Computed values

| formula | symmetry | case | method | remark | result |
|---|---|---|---|---|---|
| (10-1)-oriented SrAg2NiF6 surface | P21/c, No. 14 | outermost layer F, subsurface F, F and Ag, from the bulk band edges | hybrid DFT (HSE06) | - | IP 7.07 eV |
| Lu0.625Sc0.375VO4 | I41/amd, No. 141 | chemically disordered alloy | DFT (r2SCAN) | - | cell volume per atom 12.4 Å³ per atom |
| (010)-oriented C12H12CdI2N6 surface | P-1, No. 2 | outermost layer H, subsurface C and NH2 | r2SCAN+rVV10 | - | outward displacement of the outermost H atoms relative to the slab centre 0.01 Å |
| rutile SnO2 | P42/mnm | Al on Sn's site next to N on O's site | DFT (r2SCAN) | the host may rearrange around Al_Sn–N_O(0) | metastable (0/1+) defect level above the top of the valence band 0.81 eV; metastable (1-/0) defect level above the top of the valence band 0.35 eV |
| (111)-oriented LaPt4In surface | F-43m, No. 216 | outermost layer La, subsurface Pt | DFT (r2SCAN) | - | work function 3.32 eV |
| SrCaSe2 | P4/nmm, No. 129 | H interstitial defect, growth conditions most conducive to defect formation | r2SCAN+rVV10 with HSE06 band edges | - | formation energy for E_F in the middle of the band gap 2.01 eV |
| bixbyite yttrium sesquioxide | - | oxygen–yttrium divacancy (V_O–V_Y) | DFT (r2SCAN) | - | pairing energy for V_O²⁺ + V_Y³⁻ → (V_O-V_Y)¹⁻ (positive if bound) 2.88 eV; pairing energy for V_O¹⁺ + V_Y³⁻ → (V_O-V_Y)²⁻ (positive if bound) 1.57 eV; pairing energy for V_O⁰ + V_Y³⁻ → (V_O-V_Y)³⁻ (positive if bound) 0.37 eV |
| (0001)-oriented TlTbS2 surface | R-3m, No. 166 | outermost layer a half-occupied layer of Tl, subsurface S, from the bulk band edges | hybrid DFT (HSE06) | 4f levels left out | electron affinity (EA) 2.04 eV |